| formula | case | method | remark | mean bond length of OH bound to 3 cations (at the surface) [Å] | mean Bader charge of OH bound to 3 cations (at the surface) [e] | mean bond length of H2O bound to 1 cation (at the surface) [Å] | mean Bader charge of H2O bound to 1 cation (at the surface) [e] |
|---|---|---|---|---|---|---|---|
| substrate-free HfO2 film 8 cation layers thick, cut parallel to the (-101) plane of the monoclinic P21/c crystal | H2O adsorbed on both faces, 3 per 35 Å² on each | r2SCAN+rVV10 | not checked against measurements | 2.29 | -0.70 | 2.25 | -0.02 |